Calculations on Cs$_{2}$PdF$_{4}$ [P4/mmm] with r²SCAN+rVV10 yield a formation energy of -2.41 eV atom⁻¹.

Calculations on CsLuO2 [R-3m] with r2SCAN yield a formation energy of -2.86 eV atom⁻¹.

With r²SCAN+D4, we obtain for LiBiSeS [Cmc2$_{1}$] a formation energy of -0.82 eV atom⁻¹.

With r²SCAN+rVV10, we obtain for ordered K$_{0.5}$Na$_{0.5}$SnBr$_{3}$ [R3] a formation energy of -1.22 eV atom⁻¹.

With HSE06, we obtain for Mg$_{4}$H$_{7}$F [Cm] a formation energy of -0.61 eV atom⁻¹.

With r²SCAN+rVV10, we obtain for Rb$_{7}$Au$_{3}$W$_{2}$O$_{8}$ [P$\bar{4}$2m] a formation energy of -1.55 eV atom⁻¹.

Calculations on Na$_{2}$AgAs [Cmcm] with HSE06 yield a formation energy of -0.43 eV atom⁻¹.

With HSE06, we obtain for YSnSbO$_{6}$ [P321] a formation energy of -2.18 eV atom⁻¹.

With r2SCAN, we obtain for Y$_{3}$Th$_{12}$P$_{16}$ [Im$\bar{3}$m] a formation energy of -1.70 eV atom⁻¹.

Calculations on SrMg2Ag3 [P6/mmm] with r2SCAN yield a formation energy of -0.20 eV atom⁻¹.

With r²SCAN+rVV10, we obtain for AgGe$_{2}$P$_{3}$ [Cc] a formation energy of 0.00 eV atom⁻¹.

With r²SCAN+rVV10, we obtain for Ti$_{2}$O$_{3}$F [Pnnm] a formation energy of -3.43 eV atom⁻¹.